Computed values

| Compound | Space group | System | Theory | Result |
|---|---|---|---|---|
| WMo2ReS8 (tungsten molybdenum rhenium sulfide) | Cm | under uniaxial strain of -4.5% in the [010] direction, other dimensions fixed | r2SCAN+D3(BJ) | mean nearest-neighbor separation 2.377 Å; shortest Re–X distance (X in the first shell) 2.370 Å; longest center-to-vertex distance in the Re coordination polyhedron 2.388 Å |
| indium monotelluride | - | nanosheet, using the InSe cell parameters | PBE+D3(BJ)+SOC | softest optical mode frequency at q = 0 (negative if unstable) 29.40 cm^-1 |